DFT results

compound & space group & method & calculated band gap [eV] \\
\hline
Li3AgCr2O8 & P-4 & DFT-r2SCAN & 2.12 \\